We ran HSE on Cu2Se3Si (No. 9) (-2.4% isotropic strain within the (010) plane) and found that its effective mass of electrons is 0.16 m0.